First-principles data

orthorhombic Nb₂CuAl in No. 47, neutral Nb-on-Cu antisite defect, 32-site supercell, all Δμ = 0 relative to the elemental phases / GGA-PBEsol / E_form 0.30 eV
monoclinic In₅P₂AsSb₂ in No. 8, neutral vacant P site (site 2 of 2), 30-site supercell, all Δμ = 0 relative to the elemental phases / r²SCAN+D3(BJ) (remark: doubtful: it includes the strain energy of another functional's geometry) / E_form 2.75 eV
CuAu-I ordered InGaAs₂, neutral vacant Ga site, 32-site supercell, all Δμ = 0 relative to the elemental phases / GGA-PBEsol / E_form 3.26 eV
rhombohedral GaAl₃O₆ in No. 146, neutral H interstitial, 40-site supercell, all Δμ = 0 relative to the elemental phases / r²SCAN (remark: doubtful: it includes the strain energy of another functional's geometry) / E_form 4.47 eV